According to HSE06+D3(BJ)//r2SCAN+rVV10, a single Si adatom on Si(100)-(2×1), with one H on each dimer atom (remark: not checked against measurements; the adatom is metastable, as it's lower once it enters or rearranges the surface; it has partly or wholly broken a bond of the surface) has an adsorption energy referenced to the isolated gas-phase atom (negative if bound) of -2.873 eV.
At the RPBE level, Ga/W(100) (single adatom) (remark: the same calculation in r2SCAN+rVV10 missed its lab check on metal adatoms) shows an adsorption energy referenced to the isolated gas-phase atom (negative if bound) of -3.810 eV.
According to GGA-PBEsol, one adsorbed Si atom on the bare (110) surface of InAs (remark: not checked against measurements; the adatom is metastable, as it's lower once it enters or rearranges the surface) has an adsorption energy referenced to the isolated gas-phase atom (negative if bound) of -3.242 eV.
According to GGA-PBEsol, Hf/Al(111) (single adatom) (remark: the same calculation in r2SCAN+rVV10 missed its lab check on metal adatoms) has an adsorption energy referenced to the isolated gas-phase atom (negative if bound) of -4.624 eV.
At the rev-vdW-DF2 level, a single Al adatom on monolayer h-BN under 3% of biaxial tension (remark: the same calculation in r2SCAN+rVV10 missed its lab check on metal adatoms) shows an adsorption energy referenced to the isolated gas-phase atom (negative if bound) of -0.386 eV.
At the GGA-PBEsol level, Si/Mo(211) (single adatom) (remark: not checked against measurements) shows an adsorption energy referenced to the isolated gas-phase atom (negative if bound) of -6.501 eV.
According to r2SCAN+rVV10, an isolated Co adatom on Cu(111) with 25% Mg in the top layer (remark: this method missed its lab check on metal adatoms; the added element's arrangement is assumed) has an adsorption energy referenced to the isolated gas-phase atom (negative if bound) of -3.374 eV.
At the rev-vdW-DF2 level, one adsorbed Au atom on the bare (110) surface of RuAl (remark: the same calculation in r2SCAN+rVV10 missed its lab check on metal adatoms) shows an adsorption energy referenced to the isolated gas-phase atom (negative if bound) of -3.372 eV.
At the GGA-PBEsol level, H/Pt(100) (single adatom) (remark: not checked against measurements) shows an adsorption energy referenced to the isolated gas-phase atom (negative if bound) of -3.172 eV.
According to rev-vdW-DF2, a lone Ga adatom on the bare (010) face of NiSi (space group No. 62 in the Pnma setting, b shortest) (remark: the same calculation in r2SCAN+rVV10 missed its lab check on metal adatoms; probably depends on the cell's size; the thin slab distorts; the surface is metastable, as it has a lower form) has an adsorption energy referenced to the isolated gas-phase atom (negative if bound) of -3.456 eV.
At the r2SCAN+rVV10 level, Pd/Ir(111) (single adatom) (remark: this method missed its lab check on metal adatoms) shows an adsorption energy referenced to the isolated gas-phase atom (negative if bound) of -4.014 eV.
At the GGA-PBEsol level, Pd/1T-PtSe2 monolayer (single adatom) (remark: the same calculation in r2SCAN+rVV10 missed its lab check on metal adatoms) shows an adsorption energy referenced to the isolated gas-phase atom (negative if bound) of -2.842 eV.